Simulation summary

Lu₂ScTaO₇ (space group No. 40)
functional: DFT (r2SCAN)
remark: doubtful: it includes the strain energy of another functional's geometry
ΔE_f: -3.67 eV atom⁻¹

InGaAl₂O₆ (space group No. 146), Zn at the Ga position (ZnGa), 1 of 4 replaced
functional: DFT (LDA)
theoretical width of the largest electronic gap close to E_F: 2.943 eV
theoretical E_gap (HOMO-LUMO): 0.000 eV